Simulation summary

PBE run on monoclinic FeCo2Te4 (C2/m, No. 12) finished: mean atomic volume = 19.9 Å³ per atom
PBE run on GaAlAsP (Pm), -3% uniaxial strain along [010] finished: m_e* = 0.31 m_0
PW91 run on TiNb3Co4 (P4/mmm), +2% biaxial strain in the (001) plane finished: total magnetic moment per atom = 0.71 μB per atom
PBE+D3(BJ) run on monoclinic GeSi3C3Sn (Pm, No. 6), -0.8% biaxial strain parallel to (010) finished: computed bandgap = 0.00 eV
rSCAN run on GaS (gallium(II) sulfide), ultrathin sheet finished: VBM depth below vacuum = 6.55 eV
PBEsol run on tetragonal Rb2KScF6 (I4/m, No. 87) finished: heat of formation = -3.31 eV atom⁻¹
PBE+D3(BJ) run on trigonal AgAlNF (P3m1, No. 156) finished: mean atomic volume = 15.6 Å³ per atom
PBEsol run on SnGeSeTe (R3m) finished: heat of formation = -0.26 eV atom⁻¹